RPBE predicts that the Σ11 (332)[1-10] symmetric tilt grain boundary in bcc Mo (pulled along its normal at 0 K with the lateral lattice held, 38-site bicrystal 4.5 Å across at its narrowest with boundaries 13 Å apart, 450 eV cutoff, strain counted from the clean bicrystal's length, tension positive) (remark: not fully relaxed) has a normal stress (at 15% strain) of 13.1 GPa.

B3LYP-D4/C-PCM predicts that the transition state in the aqueous cleavage of the Si-Si bond of SiH3-SiH3 (a cluster model of silicon) by HF (1 further explicit water, etchant at 1 mol/L, direct path with no adduct; at this point: Si-F forms, Si-Si breaks and 2 H transfers) (remark: a structure keeps a stray imaginary mode) has a Si-Si distance (bond to the leaving group) of 2.575 Å, a magnitude of the imaginary frequency of 233 cm-1, a Si-F distance (forming bond) of 1.756 Å and an angle between the forming bond and the bond to the leaving group of 173 degrees.

LAK on r2SCAN geometries gives a Ga atom (bonded to 5 O; 3.70 Å from the defect) at interstitial H (charge +1; as a hydroxyl; nearest metals Ga at 2.4 Å, Zn at 2.5 Å, Ga at 3.1 Å, Ga at 3.2 Å and Ga at 3.3 Å) in a-InGaZnO (In:Ga:Zn = 1:4:1) (remark: such values missed their lab check; a learned potential made the glass; includes a lasting rearrangement of the glass) a quadrupole coupling C_Q of ⁷¹Ga of -7.3 MHz.

LAK with a full core hole on r2SCAN geometries gives an O atom (neighbours Ga at 1.82 Å (which has 4 O), Ga at 1.83 Å (4 O); 3.11 Å from the defect) at an O vacancy (charge 0; the missing O was bonded to 2 In, 1 Ga and 1 Zn; nearest metals Ga at 2.0 Å, Zn at 2.5 Å, In at 2.6 Å, In at 2.9 Å and Zn at 3.3 Å) in low-density amorphous structure of InGaZnO4 at 4.75 grams per cubic centimetre (1 eV broadening, energy scale calibrated to ZnO's measured peak) (remark: such values missed their lab check; a learned potential made the glass) an onset of the O K-edge absorption (where the cross-section reaches 0.25 Mb) of 530.89 eV, a centroid of the O K-edge absorption (over 528 to 548 eV) of 538.39 eV and a peak energy of the O K-edge absorption (the only peak) of 535.2 eV.